{"compound": "amorphous InGaZnO4", "system": "Ga atom (bonded to 4 O; 3.55 Å from the defect) at an O vacancy (charge +2; the missing O was bonded to 2 In and 1 Zn; nearest metals Zn at 2.0 Å, In at 2.1 Å, In at 2.3 Å, Zn at 2.7 Å and Zn at 3.1 Å)", "method": "HSE06 on r²SCAN geometries", "remark": "such values missed their lab check; a learned potential made the glass", "NQCC C_Q for Ga-71 [MHz]": 10.5}